Simulation summary

r2SCAN meta-GGA run on SrMg6Zn6 in Immm finished: plasma energy (a) = 6.1 eV, plasma energy (b) = 4.9 eV, plasma energy (c) = 4.9 eV